Computed values

Crystal & Symmetry & Case & Functional & Result \\
\hline
cesium molybdenum sulfide CsMo3S3 & P6_3/m & molybdenum-site antimony (Sb_{Mo}), 1/12 substitution & HSE06 & computed gap between the highest occupied and lowest unoccupied levels 0.583 eV; total magnetic moment per cell 1 μB; highest spin magnetic moment among all atomic sites 0.271 μB \\
CuInTe2 & I-42d & Sb substituting for Te, 1 in 16 & PBEsol+D3 & computed gap between the highest occupied and lowest unoccupied levels 0.000 eV \\